DFT results

Ru (31-40) grain boundary with O at interstitial site 1
functional: LDA (VASP, on a learned potential's structure, mesh ang: 32)
average segregation energy per defect: -2.10 eV